First-principles data

Al₂NiV (P4/mmm, no. 123) / DFT (r2SCAN) / V 3d electron count per atom (filled states) 4.0 / centre of gravity of the occupied V 3d states with respect to the Fermi energy -1.75 eV / Ni 3d electron count per atom (filled states) 9.0 / centre of gravity of the occupied Ni 3d states with respect to the Fermi energy -2.51 eV / Al 3p electron count per atom (filled states) 2.4 / centre of gravity of the occupied Al 3p states with respect to the Fermi energy -4.09 eV